PBEsol on HSE06 geometries gives a V_Ge-H_i pair in germanium-I (at the measured lattice, charge 0, spin 1/2, about Cs symmetry) (remark: probably depends on the cell's size; sensitive to the k-mesh) a total net spin on germanium atoms of 0.98 electrons and a total net spin on hydrogen atoms of 0.02 electrons.